Computed values

amorphous Si₂₈B₂₄N₅₄C₈H₁₀ cell representing SiBCN with 8 at.% H, reaction B-C + HBr → B-Br + H-C of one molecule with one B-C bond, cleavage of one 1.63 Å bond selected for a low-lying TS, attacked B coordinated to 2 N and 1 C, departing C to 3 B and 1 Si at 99°, 117° and 120° relative to the cleaved bond
functional: r²SCAN+rVV10
remark: the glass is a bond-switching model; this glass's gap and easiest reactions may be those of defects; the molecule splits at another bond first
ZPE correction to the reaction energy (from the gas-phase molecule and pristine glass): 0.16 eV

HfZrO4 [Pc], Al on Zr's site next to interstitial H, net spin 1 μB at charge +1 and 0 μB at charge 0
functional: HSE06
remark: the same atoms are lower as another defect; such values missed their lab check
ħΩ (charge +1, +1/0 configuration coordinate): 27 meV
Franck–Condon relaxation energy in charge state 0 after a vertical transition from charge state +1: 1.82 eV
Huang–Rhys factor on the q = 0 potential energy surface, starting from the q = +1 structure: 47
ħΩ (charge 0, +1/0 configuration coordinate): 35 meV
PL FWHM (0 K, electron capture, initial charge +1): 0.63 eV

an interstitial N2 molecule in amorphous Ga-Zn oxide (Ga:Zn = 5:1), at a site beside a void where it rests at charge 0 as an N2 molecule, with N bonded to no metal, and N bonded to no metal, Fermi level at the conduction band minimum, against N2 gas
functional: r2SCAN
remark: a learned potential made the glass; not checked against measurements; without dispersion; one site in one model
E^f (q = 0): 1.24 eV

wolfram (W) [Im-3m], ordered Pb-for-W substitution (1 per 16 W sites), W₁₅Pb cell in Pm-3m, no net charge, uniaxial-stress tension in [100], other stress components zero
functional: RPBE
tensile Cauchy stress σ at a strain of 15%: 19.0 GPa
tensile Cauchy stress σ at a strain of 16.5%: 19.2 GPa
tensile Cauchy stress σ at a strain of 17.5%: 19.1 GPa
tensile Cauchy stress σ at a strain of 18.8%: 18.6 GPa
tensile Cauchy stress σ at a strain of 20%: 16.8 GPa

m-hafnium dioxide, Hᵢ–W_Hf, spin-1 center in the +1 charge state, symmetry close to C1
functional: r²SCAN on HSE06 geometries
total spin population on the H atoms: 0.02 electrons
total spin population on the Hf atoms: 0.06 electrons
total spin population on the O atoms: 0.43 electrons
total spin population on the W atoms: 1.49 electrons

In-Ga-O in the amorphous phase (In:Ga at. ratio 1:1), In atom (bonded to 5 O at 2.08 to 2.26 Å) (the higher in coupling of 2 such), quenched structure 8, no defects
functional: r2SCAN
remark: such values missed their lab check, which had only other elements; a learned potential made the glass
¹¹⁵In NQCC (C_Q): 241 MHz
ηQ: 0.62

platinum dialuminide (PtAl₂) [Fm-3m], one Ar atom captured by the Al monovacancy, Ar coordinated by 4 Pt and 6 Al, vacancy formation energy included, Ar referenced to Ar gas and removed Al to elemental Al
functional: r²SCAN+rVV10 on rescaled r²SCAN geometries
remark: not checked against measurements
dissolution energy neglecting zero-point vibrations: 5.90 eV
dissolution energy with r2SCAN zero-point correction: 5.93 eV

bare β-Si3N4(0001), C atom (bonded to 3 H and Al, and to Si of the surface) of intact adsorbed AlMe2(OiPr), coverage 0.67 per nm²
functional: PBEsol ΔSCF on r²SCAN+rVV10 geometries
remark: its lab check passed, but had no case like this; the surface is metastable, as it has a lower form; at best metastable, as a reacted form is lower
C 1s BE (vs. E_vac of the adsorbate-free surface, one-point calibration to experiment): 291.15 eV

tetragonal (P42/nmc) ZrO2 with Be on 3.12% of the cation sites and compensating vacancies on 1.56% of the O sites, clamped to the polar phase's (111) plane at 0% biaxial strain, in its own lowest orientation, one quasi-random Zr31BeO63 cell
functional: r²SCAN+rVV10
remark: this method missed its lab check
ΔE relative to the polar Pca2_1 film: -5.6 meV per formula unit

AlH₃Cl(ads) → AlH₃(ads) + Cl(ads) on Al-terminated D023-ZrAl₃(110)
functional: rev-vdW-DF2
remark: this method puts whole depositions too far uphill
energy of reaction with all species adsorbed separately: -0.34 eV

O vacancy in amorphous In–Al–O with a cation ratio In:Al of 2:1, mean across sites
functional: HSE06 + transition-state theory with r²SCAN prefactors
remark: a learned potential made the glass; not checked against measurements
log10 of the vacancy hop rate (s⁻¹), lowest-barrier hop, charge state +2, 100 °C: 5.2
log10 of the vacancy hop rate (s⁻¹), lowest-barrier hop, charge state +2, 250 °C: 7.5

amorphous carbon-doped silicon oxide (SiCOH) with a methyl/Si molar ratio of one third (represented by Si₃₀C₁₀O₅₅H₃₀), reaction Si-O + CH3OH → Si-OCH3 + H-O of one molecule with one Si-O bond, in the cleavage product of an individual 1.63 Å Si–O bond chosen for a low-lying transition state, target Si bearing 4 O, departing O shared by 2 Si, bridging angle 126°
functional: r²SCAN+rVV10
remark: the glass is a bond-switching model
Bader charge on the attacked Si atom: 3.25 e
leaving O Bader charge: -1.51 e
Bader charge of the oxygen from the molecule: -1.39 e
net Bader charge on the transferring H: 0.68 e

*CH₂CHCH₂ → *CH₂CCH₂ + *H over Pt(111)
functional: optB88-vdW//rev-vdW-DF2
remark: not checked against measurements
energy of reaction with all species adsorbed separately: 0.32 eV

gas-phase dissociative electron attachment e⁻ + Zr(NH2)3(NMe2) → Zr(NH2)3 + NMe2⁻
functional: CCSD(T)//ωB97X-D3(BJ)
remark: not checked against measurements
thermochemical threshold at 0 K: 3.31 eV

hexagonal lanthanum(III) oxide [P-3m1], v_La–Hf_La, charge +1, spin 1/2, about C1 symmetry, nucleus: La with 7 O at 2.26 to 2.81 Å, 3.35 Å from the atom with the most spin
functional: HSE06
remark: a lower, rearranged state exists; the isotropic part lacks core polarization
eigenvalue of the ¹³⁹La hyperfine interaction tensor with the smallest absolute value: 2.47 MHz
lanthanum-139 principal hyperfine constant A2 (second largest in magnitude): 2.73 MHz
¹³⁹La A-tensor principal component (largest in magnitude): 32.2 MHz

a regular N atom near the interface of nitrided SiO2 on the polar faces of 4H-SiC, 1.0 Å into the 4H-SiC from interface 2, the C face, (000-1), of 4H-SiC against nitrided SiO2, total charge +1, reaction: H in a bond of the channel → H on the interface's N
functional: HISS + transition-state theory with a kT/h prefactor
remark: one path at one site in one model; not checked against measurements
log10(k_reverse [s⁻¹]) at 125 °C, incl. ZPE: 3.0
log10(k_reverse [s⁻¹]) at 400 °C, incl. ZPE: 7.3